formula, space group, case, lab value, theory, remark, result
InGaZnO₄ in a low-density amorphous state at 4.75 g/cm³, -, "O atom (bonded to 2 In, 1 Ga and 1 Zn; 2.85 Å from the defect) at an O vacancy holding one H (charge -1; as H on metal; the missing O was bonded to 1 In, 1 Ga and 1 Zn; nearest metals Zn at 1.6 Å, Ga at 2.0 Å, In at 2.5 Å, Ga at 3.2 Å and Zn at 3.7 Å)", -, HSE06 on r2SCAN geometries, "such values missed their lab check; a learned potential made the glass; metals trap two of the electrons, and in HSE06 such forms are almost never as stable as charge +1", nuclear quadrupole coupling constant C_Q of ¹⁷O 3.27 MHz
gaseous GaMe(OAc)⁺, -, "singlet, cation of: (acetato)(methyl)gallium", -, ωB97X-D3(BJ), -, Hirshfeld charge of the gallium atom 0.87 e; Hirshfeld charge on the CH₃ ligand 0.09 e; Hirshfeld charge on the acetato ligand 0.04 e
NiSi, Pnma, "(111) surface, outer planes as cut: Ni/Si/Ni/Si at depths of 0.0/0.7/1.0/1.1 Å, axes: 5.2 × 3.4 × 5.6 Å", NiSi (Pnma): work function = 4.7 eV, RPBE//rev-vdW-DF2, not checked against measurements, work function 4.57 eV
amorphous In-Ga-Zn oxide (In:Ga:Zn = 4:1:1), -, "In atom (bonded to 6 O; 3.96 Å from the defect) at an O vacancy (charge 0; the missing O was bonded to 3 In and 1 Zn; nearest metals In at 1.9 Å, In at 2.0 Å, In at 2.4 Å, Zn at 2.7 Å and Ga at 3.6 Å)", -, LAK on r2SCAN geometries, "such values missed their lab check, which had only other elements; a learned potential made the glass; it may ionize in a larger cell", ¹¹⁵In nuclear quadrupole coupling constant (C_Q) -200 MHz
Mo, Im-3m, "cleavage through a sheet of interstitial H in the (100) plane, 10.07 H per nm² or 1 per primitive cell of the plane, neutral cell, cut between atomic planes 1.58 Å apart", -, DFT (r2SCAN), not checked against measurements; may depend on the slab's thickness; r2SCAN probably overstates the clean faces' magnetism, energy per unit cross-sectional area to cleave into two relaxed surfaces 4.98 J/m²
one N atom replacing one O atom in amorphous In-Zn oxide (In:Zn atomic ratio 5:1), -, -, -, DFT (r2SCAN), "a learned potential made the glass; not checked against measurements, and a related check on crystals missed; the sites that gave a value needn't be typical", "O vacancy filling energy standard deviation across sites (½N₂ as the source, initial charge +2, final charge -1, Fermi energy at the CBM) 0.50 eV; O vacancy filling energy standard deviation across sites (½N₂ as the source, initial charge 0, final charge -1, Fermi energy at the CBM) 0.68 eV"
single Ru adatom on the Ta(110) surface whose outermost layer is one-quarter Sb, -, -, -, transition-state theory on RPBE with r2SCAN+rVV10's prefactor, "not checked against measurements; probably depends on the cell's size; the added element's arrangement is assumed; the prefactor is assumed, and may be tenfold off", rate constant k_ex(25 °C) per path for exchange with a surface atom 110000 s⁻¹; rate constant k_ex(100 °C) per path for exchange with a surface atom 3.5e+06 s⁻¹; rate constant k_ex(250 °C) per path for exchange with a surface atom 1.7e+08 s⁻¹; rate constant k_ex(400 °C) per path for exchange with a surface atom 1.5e+09 s⁻¹
bare Ru(0001), -, "surface Ru atom (bonded to H and 9 Ru; level with the adsorbate-free surface's top heavy atom; one of 4 alike) beside reacted Ru(EtCp)2 (split into C14H16Ru (on Ru) and 2 × H (on Ru)), coverage 0.99 per nm²", -, RPBE ΔSCF on r2SCAN+rVV10 geometries, "its lab check passed, but had no case like this; other products may be lower", Ru 3d5/2 core-level binding energy relative to E_F (calibrated against one experimental peak) 279.65 eV; binding energy offset of the ruthenium 3d5/2 photoemission peak from the substrate's own peak -0.35 eV
Ca₃Rh₈B₆, Fmmm, "r2SCAN-relaxed structure, a < b < c", -, HSE06 + Boltzmann transport with a constant mean free path, the same calculation in r2SCAN missed its lab check, effective carrier density derived from the magnitude of the averaged Hall coefficient at 295 K 1.75 ×10²² cm⁻³; Hall mobility per nm of mean free path at 295 K 1.42 cm2/V·s
4H-SiC, P6₃mc, "P_Si–Oᵢ, 4H polytype, charge 0, spin 1/2, on the hexagonal site of Si, about Cs symmetry, nucleus: P with 1 O at 1.59 Å and 3 C at 1.81 to 1.83 Å, part of the defect and with the most spin", -, PBEsol on HSE06 geometries, this charge is never the stable one, spin-up minus spin-down electron count in the atom's Voronoi cell 0.256 electrons
amorphous Al2O3 with 7.2 OH per nm², -, "reaction OH* + PhSH → SPh* + H2O (PhSH = benzenethiol), 1.11 nm² cell, gas at 10 Pa", -, transition-state theory on optB88-vdW//r2SCAN+rVV10, r2SCAN+rVV10 missed its lab check on sticking probabilities; a lower path may exist; one patch of a glass that a learned potential made; the slab has a lower form, "log10(r_net / s⁻¹) per site at 150 °C, competing reactions neglected 0.1; log10(r_net / s⁻¹) per site at 250 °C, competing reactions neglected -0.3; log10(r_net / s⁻¹) per site at 350 °C, competing reactions neglected -0.6; log10(r_net / s⁻¹) per site at 450 °C, competing reactions neglected -0.8"
the reaction Al(N(CH3)2)(CH3)2* → Al(N(CH3)2)(CH3)* + CH3* on Al/Sc-terminated Al3Sc(111), -, -, -, rev-vdW-DF2, -, "Al-C bond length in the transition state (breaking bond) 2.46 Å; abs(ν_imag) at the TS, rigid slab 161 cm^-1; ZPE(TS) − ZPE(reactant state) -0.04 eV"